compound & system & theory & remark & direction-averaged optical permittivity \\
\hline
P21/c monoclinic Hf$_{0.5}$Zr$_{0.5}$O$_2$ with 12.5% Y and 6.25% Ti cation-site substitution and 3.12% compensating O-site vacancies & fully relaxed, single Hf$_{13}$Zr$_{13}$Y$_4$Ti$_2$O$_{62}$ SQS & r²SCAN & not checked against measurements & 4.62 \\
Si-doped tetragonal HfO$_2$ (P42/nmc) with 6.25% of the cation sites substituted & fully relaxed, single Hf$_{30}$Si$_2$O$_{64}$ SQS & LDA & not checked against measurements; the tetragonal cell is distorted, and is tetragonal only on average; the cell is held, and may deform if free & 5.07 \\
monoclinic ZrO$_2$, space group P21/c, with Si substituted on 3.12% of the cation sublattice & fully relaxed, single Zr$_{31}$SiO$_{64}$ SQS & HSE06 & not checked against measurements & 4.47 \\
tetragonal (P42/nmc) ZrO2 with Ta on 12.5% of the cation sites and compensating vacancies on 3.12% of the cation sites & stress-free, one quasi-random Zr27Ta4O64 cell & r²SCAN & not checked against measurements; the tetragonal cell is distorted, and is tetragonal only on average & 5.09 \\
HfO$_2$, tetragonal, S.G. P42/nmc, N on 9.38% of anion sites, compensating O vacancies on 4.69% of O sites & fully relaxed Hf$_{32}$O$_{55}$N$_6$ supercell & HSE06 & not checked against measurements; the tetragonal cell is distorted, and is tetragonal only on average; the cell is held, and may deform if free & 4.68 \\
Sb-doped tetragonal (P42/nmc) Hf$_{0.5}$Zr$_{0.5}$O$_2$ with Sb on 6.25% of cation sites and compensating vacancies on 1.56% of O sites & fully relaxed, single Hf$_{15}$Zr$_{15}$Sb$_2$O$_{63}$ SQS & PBEsol & not checked against measurements; the tetragonal cell is distorted, and is tetragonal only on average & 5.46 \\
ZrO$_2$, tetragonal, S.G. P42/nmc, N on 3.12% of anion sites, compensating O vacancies on 1.56% of O sites & in-plane lattice fixed to that of the (001)-oriented polar phase under 0% biaxial strain, own lowest-energy orientation, Zr$_{32}$O$_{61}$N$_2$ supercell & r²SCAN+rVV10 & not checked against measurements & 5.18 \\
polar orthorhombic (Pca21) Hf0.5Zr0.5O2 with N on 9.38% of the anion sites and compensating vacancies on 4.69% of the O sites & stress-free, one quasi-random Hf16Zr16O55N6 cell & HSE06 & not checked against measurements; the polar phase is strongly distorted; a more distorted form of the stress-free polar phase is lower & 4.79 \\
Gd-doped tetragonal (P42/nmc) HfO$_2$ with Gd on 6.25% of cation sites and compensating vacancies on 1.56% of O sites & -2% biaxial strain relative to the polar phase's (001) plane, lowest-energy orientation for this phase, one Hf$_{30}$Gd$_2$O$_{63}$ SQS cell & LDA & not checked against measurements & 5.19 \\
tetragonal (P42/nmc) ZrO2 with La on 3.12% of the cation sites, Al on 3.12% of the cation sites and compensating vacancies on 1.56% of the O sites & stress-free, one quasi-random Zr30LaAlO63 cell & r²SCAN & not checked against measurements; the tetragonal cell is distorted, and is tetragonal only on average & 4.97 \\
tetragonal (P42/nmc) ZrO$_2$ co-doped with La on 6.25% and Gd on 6.25% of the cation sites, with compensating vacancies on 3.12% of the O sites & fully relaxed, single Zr$_{28}$La$_2$Gd$_2$O$_{62}$ SQS & LDA & not checked against measurements & 5.44 \\
polar orthorhombic (Pca21) ZrO$_2$ with Pb on 3.12% of the cation sites and compensating vacancies on 1.56% of the O sites & fully relaxed, single Zr$_{31}$PbO$_{63}$ SQS & LDA & not checked against measurements & 5.57 \\
Be-doped tetragonal (P42/nmc) HfO$_2$ with Be on 9.38% of cation sites and compensating vacancies on 4.69% of O sites & fully relaxed, single Hf$_{29}$Be$_3$O$_{61}$ SQS & r²SCAN & not checked against measurements; the tetragonal cell is distorted, and is tetragonal only on average & 4.44 \\
Sc-doped tetragonal (P42/nmc) Hf$_{0.25}$Zr$_{0.75}$O$_2$ with Sc on 6.25% of cation sites and compensating vacancies on 1.56% of O sites & fully relaxed, single Zr$_{23}$Hf$_7$Sc$_2$O$_{63}$ SQS & PBEsol & not checked against measurements & 5.45 \\
P21/c monoclinic Hf$_{0.5}$Zr$_{0.5}$O$_2$ with 12.5% Gd and 6.25% Ce cation-site substitution and 3.12% compensating O-site vacancies & fully relaxed, single Hf$_{13}$Zr$_{13}$Gd$_4$Ce$_2$O$_{62}$ SQS & r²SCAN & not checked against measurements & 4.70 \\